compound & symmetry & case & theory & remark & result \\
\hline
the aqueous cleavage of the Zr-O bond of ZrF3-OZr(OH)3 (a cluster model of ZrO2) by H3PO4 & - & 3 further explicit waters, etchant at 1 mol/L, a path on which the metal first binds the new group & ωB97M-V/C-PCM//B3LYP-D4 & this method missed its lab check; includes the metal's uptake of water; the metal may hold too few waters; forms with a further bridge, which can be much lower, were left out & Gibbs energy of the first transition state relative to the separated reactants (Zr-O forms, 25 °C) -119.2 kJ/mol; Gibbs energy of the second transition state relative to the separated reactants (H transfer, 25 °C) -149.5 kJ/mol; Gibbs energy of the third transition state relative to the separated reactants (Zr-O forms, 25 °C) -135.7 kJ/mol \\
the aqueous cleavage of the Si-N bond of Si(OH)-NH at a corner of the cage Si4(NH)6, whose other corners bear H (a cluster model of silicon nitride) by H3PO4 & - & 3 further explicit waters, etchant at 1 mol/L, associative path & r²SCAN-D4/SMD//B3LYP-D4 & this method missed its lab check & Gibbs energy of the first intermediate relative to the separated reactants (adduct, 25 °C) -34.6 kJ/mol; Gibbs energy of the second intermediate relative to the separated reactants (adduct, 25 °C) -38.4 kJ/mol; Gibbs energy of the second transition state relative to the separated reactants (H transfer, 25 °C) -41.4 kJ/mol; Gibbs energy of the third intermediate relative to the separated reactants (adduct, 25 °C) -42.3 kJ/mol \\
reaction Ru(PhEt)* → Ru(cyclo[C(CH2CH2)CHCHCHCHCH])* + H* on Ru(10-15) precovered with 13.3 O per nm² & - & 1.35 nm² cell, PhEt: ethylbenzene & rev-vdW-DF2 & this method puts whole depositions too far uphill; the layer rearranges into a higher form than its reference, and a lower one may exist; the search may have missed a lower arrangement of the layer & reaction energy (each species adsorbed separately) 1.33 eV \\
baddeleyite-type HfO$_{2}$ & - & interstitial Fe ($\mathrm{Fe_{i}}$), total magnetic moment 3 μB for q = +3 and 4 μB for q = +2 & HSE06 & a lower electronic state was found; such energies were too low in their lab check & vertical emission energy if radiative (electron capture at charge +3) 2.52 eV; vertical photoionization energy (electron release from charge +2) 5.24 eV \\
rhombohedral LaAlO3 & R-3c & Si on Al's site next to a vacancy of O, in its lowest form at each charge & r²SCAN & rough, as the host's stress is far from linear; not checked against measurements & relaxation volume (charge +1, Fermi level at the valence band top) -4.8 Å³; relaxation volume (charge +1, Fermi level at the conduction band bottom) -5.7 Å³; slope of the formation energy with tensile biaxial strain in the (001) plane (charge +1, Fermi level at the valence band top) 111 meV/%; slope of the formation energy with tensile strain under uniaxial stress along [100] (charge +1, Fermi level at the valence band top, minimum over orientations) -10 meV/%; slope of the formation energy with tensile strain under uniaxial stress along [100] (charge +1, Fermi level at the valence band top, maximum over orientations) 44 meV/% \\
dissociation of adsorbed SiH$_{3}$CH$_{3}$ into SiH$_{2}$CH$_{3}$* and H* on Si-terminated CoSi$_{2}$(111) bearing 3.6 CO per nm² & - & 1.12 nm² of surface per periodic cell & harmonic transition-state theory on rev-vdW-DF2 & this method missed its lab check on clean surfaces' barriers; any barrier to entering the layer is left out & log10 of the reaction probability per collision from the gas (300 °C, if the layer doesn't block it) -4.8 \\
gas-phase ligand exchange NbCp(CO)4 + Al(CH3)3 → Nb(CH3)(CO)4 + Al(CH3)2Cp & - & - & PBE0-D3(BJ)//ωB97X-D3(BJ) & not checked against measurements & reaction enthalpy at 298 K 240.4 kJ/mol \\
hydroxylated α-Al$_{2}$O$_{3}$(0001) surface with 15.3 bridging OH groups per nm² & - & C atom (in a molecule with no bond to the surface; bonded to H and 2 C; one of 5 alike) of intact adsorbed benzaldehyde, θ = 0.73 nm⁻² & r²SCAN ΔSCF on r²SCAN+rVV10 geometries & not checked against measurements & initial-state part of the C 1s shift (relative to C bonded to H and 2 C in gaseous benzaldehyde, a mean over 5 such atoms) -0.17 eV \\
an O vacancy with added F near the interface of amorphous SiO2 on monolayer MoS2 & - & 1.8 Å into the amorphous SiO2 from interface 1 & r²SCAN+rVV10 & one site in one model; includes a wider rearrangement of the stack; the same calculation in HSE06 missed its lab check & transition level above valence band of monolayer MoS2 (+1/0) 1.38 eV \\
amorphous indium-gallium oxide (1:5 In:Ga) & - & Ga atom (neighbours O at 1.82, 1.87, 1.88 and 1.89 Å; nearest metal Ga at 2.89 Å; 6.57 Å from the defect) at an O vacancy holding one H (charge 0; as H on metal; the missing O was bonded to 1 In and 2 Ga; nearest metals Ga at 1.8 Å, Ga at 2.2 Å, In at 2.2 Å, Ga at 2.9 Å and Ga at 3.3 Å) & HSE06 on r²SCAN geometries & not checked against measurements; a learned potential made the glass; it may ionize in a larger cell; this method's Ga and In couplings were 30 to 70% too small in two measured radicals; the isotropic part lacks core polarization; this form is never the stable one in HSE06 & isotropic ⁶⁹Ga hyperfine coupling 111 MHz; principal ⁶⁹Ga hyperfine value (smallest in size) 108 MHz; principal ⁶⁹Ga hyperfine value (middle in size) 108 MHz; principal ⁶⁹Ga hyperfine value (largest in size) 116 MHz \\
C on Ga's site with added H near the interface of Al2O3 on GaN(0001) & - & 1.3 Å into the GaN from interface 1, the Ga face, (0001), of GaN against Al2O3 & HSE06 & one site in one model; the passivant doesn't stay bonded at the defect & net spin moment (charge state -2) 0.00 μB \\
amorphous indium-gallium oxide (3:1 In:Ga) & - & O atom (bonded to 1 In and 2 Ga; 3.29 Å from the defect) at an O vacancy (charge +2; the missing O was bonded to 2 In and 2 Ga; nearest metals Ga at 2.2 Å, Ga at 2.3 Å, In at 2.3 Å, In at 2.4 Å and Ga at 3.6 Å) & LAK on r²SCAN geometries & such values missed their lab check; a learned potential made the glass; the sign means little, as η is near 1 & quadrupole coupling C_Q of ¹⁷O -4.83 MHz \\
wurtzite AlN & P63mc & O on N's site next to O on N's site, charge -1, spin 1/2, about C1 symmetry, nucleus: N with 4 Al at 1.87 to 1.93 Å, 1.93 Å from the atom with the most spin & HSE06 & this charge is never the stable one & net p spin on the atom (in its PAW sphere) 0.023 electrons \\
tetragonal HfSiO$_{4}$ & I4$_{1}$/amd & B-Si pair (BSi–SiHf), charge -2, Cs symmetry, local vibrational mode: the 2nd highest of 3, mostly of atoms other than the defect's B, in a phonon gap & r²SCAN & its lab check passed, but had no case like this & isotope shift of the harmonic wavenumber (¹⁰B in place of ¹¹B at the defect's B) 0.6 cm-1 \\
product complex of the gas-phase protolysis TaH2(CH3O)Cp2 + CH3OH → TaH(CH3O)2Cp2 + H2 & - & 2S+1 = 1 & ωB97X-D3(BJ) & - & Ta-H distance (bond that the reaction breaks) 4.30 Å; Ta-H Mayer bond order (bond that the reaction breaks) 0.00; H-O distance (bond that the reaction breaks) 2.43 Å; H-O Mayer bond order (bond that the reaction breaks) 0.00; Ta-O distance (bond that the reaction forms) 2.00 Å; Ta-O Mayer bond order (bond that the reaction forms) 0.93 \\
Hf(NMe2)4 adsorbed on GaN(0001), with three Cl for every four top Ga atoms & - & coverage 0.95 × 10¹⁴ cm⁻², molecular state & HSE06-D3//r²SCAN+rVV10 & not checked against measurements; the program warned about an electronic state; the gap nearly closes, so it's sensitive to the cell and method; the slab has an unscreened polarization field & adsorption energy (negative if bound) -0.80 eV \\